Al3PAs2 (I-4m2) | PBEsol on HSE06 bands + spin-orbit coupling | electron mobility at 300 K (mean over directions) 493.8 cm²/(V s) | electron mobility at 300 K (in the basal plane) 485.4 cm²/(V s) | electron mobility at 300 K (along c) 510.6 cm²/(V s) | hole mobility at 300 K (mean over directions) 184.7 cm²/(V s) | hole mobility at 300 K (in the basal plane) 192.3 cm²/(V s) | hole mobility at 300 K (along c) 169.4 cm²/(V s)
tetrataenite (NiFe), -3% strain applied along the [100] axis | HSE | theoretical band gap 0.0 eV
W2Co (Cmmm) | r²SCAN | formation energy 0.3 eV per atom
PtNi5 (#187), +1.5% biaxial strain parallel to (0001), zero out-of-plane strain | MS-B86bl (remark: doubtful: the cell isn't fully relaxed) | density of states within about 0.2 eV of the Fermi level 1.085 states/eV per atom | spin polarisation near the Fermi level -69.20 % | largest spin moment on one atom 0.931 μB | energy relative to the unstrained cell -9.673 meV/atom | mean in-plane stress, positive in tension 5.691 GPa
ZnBi2F8 (C2/m) | SevenNet-l3i5 (machine-learned potential) (remark: without LO-TO splitting) | highest zone-center phonon frequency 507 cm⁻¹
MgSc3Ru2 (P4/mmm) | PBEsol+SOC | density of states within about 0.2 eV of the Fermi level 0.613 states/eV per atom
Ca4N2ClI (#166), (11-20)-plane biaxial strain: +2.4% | DFT-LDA | volume 20 Å³ per atom
Ru5Pt (P-62m) | DFT-LDA | density of states within about 0.2 eV of the Fermi level 0.843 states/eV per atom
TiRhCo2 (#139), under 4.5 GPa | TPSS | density of states within about 0.2 eV of the Fermi level 1.120 states/eV per atom | mean Fermi velocity 2.328 10⁵ m/s
TiSi3C4 (#25) | AM05 | theoretical band gap 1.2 eV
Sc2Zr2Cd (#139) | r²SCAN | resistivity from phonons at 300 K (in the basal plane) 53.73 μΩ cm | resistivity from phonons at 300 K (along c) 199.9 μΩ cm | electron-phonon coupling constant λ 0.610 | electrons' mean free path at 300 K 3.148 nm
Ba2MgInAu4Zn4 (#12) | GGA-PBEsol | formation energy -0.5 eV per atom